{"formula": "Ga₃Cu₂Mg₃", "sg": "Cmcm, #63", "xc": "r2SCAN", "interband contribution to ε2 at 0.5 eV": 132, "interband contribution to ε2 at 0.75 eV": 86, "interband contribution to ε2 at 1 eV": 51, "interband contribution to ε2 at 1.25 eV": 39, "interband contribution to ε2 at 1.5 eV": 28, "interband contribution to ε2 at 2 eV": 20}
{"formula": "Ag₂KCs₂F₇", "sg": "I4/mmm, #139", "xc": "r2SCAN", "interband contribution to ε2 at 3 eV": 0.04, "interband contribution to ε2 at 5 eV": 0.02}
{"formula": "AlScLa₂O", "sg": "P4/mmm, #123", "xc": "r2SCAN", "interband contribution to ε2 at 0.5 eV": 24, "interband contribution to ε2 at 0.75 eV": 29, "interband contribution to ε2 at 1 eV": 42, "interband contribution to ε2 at 1.25 eV": 33, "interband contribution to ε2 at 1.5 eV": 24, "interband contribution to ε2 at 2 eV": 19}
{"formula": "TaRhGa", "sg": "P-62m", "xc": "r2SCAN", "interband contribution to ε2 at 0.5 eV": 22, "interband contribution to ε2 at 0.75 eV": 30, "interband contribution to ε2 at 1 eV": 22, "interband contribution to ε2 at 1.25 eV": 24, "interband contribution to ε2 at 1.5 eV": 27, "interband contribution to ε2 at 2 eV": 29}
{"formula": "GaIn₂La₅", "sg": "Pbam, #55", "xc": "r2SCAN", "interband contribution to ε2 at 3 eV": 10, "interband contribution to ε2 at 5 eV": 5.3}
{"formula": "In₃La₂Si₂", "sg": "C2/m, #12", "xc": "r2SCAN", "interband contribution to ε2 at 3 eV": 15, "interband contribution to ε2 at 5 eV": 7.7}
{"formula": "PaKS₂", "sg": "R3̄m, #166", "xc": "r²SCAN+rVV10", "interband contribution to ε2 at 0.5 eV": 10, "interband contribution to ε2 at 0.75 eV": 9.5, "interband contribution to ε2 at 1 eV": 8.8, "interband contribution to ε2 at 1.25 eV": 7.4, "interband contribution to ε2 at 1.5 eV": 5.5, "interband contribution to ε2 at 2 eV": 5.0}
{"formula": "Au₂LaSr", "sg": "P4/mmm, #123", "xc": "r2SCAN", "interband contribution to ε2 at 3 eV": 2.5, "interband contribution to ε2 at 5 eV": 5.9}